DFT results

aqueous species Y(C6H5O2)(H2O)6²⁺, dodecahedral, singlet, ligand bound by 1 phenolic O and 1 phenolic OH, protonated at coordinated phenolic O; ligand, in any protonation state: catecholate; ωB97M-V/SMD//B3LYP-D4 with no outer waters; intrinsic atomic orbital charge on Y 1.46 e; intrinsic atomic orbital charge on the catecholate ligand -0.50 e; mean intrinsic atomic orbital charge per water ligand 0.17 e; intrinsic atomic orbital charge on the most positive H 0.435 e
aqueous species Y(C4H5O6)(H2O)6²⁺, dodecahedral, singlet, ligand bound by 1 alcohol OH and 1 carboxyl O, protonated at alcohol O, carboxyl O and coordinated alcohol O; ligand, in any protonation state: L-tartrate; ωB97M-V/SMD//B3LYP-D4 with no outer waters; intrinsic atomic orbital charge on Y 1.48 e; intrinsic atomic orbital charge on the L-tartrate ligand -0.57 e; mean intrinsic atomic orbital charge per water ligand 0.18 e; intrinsic atomic orbital charge on the most positive H 0.438 e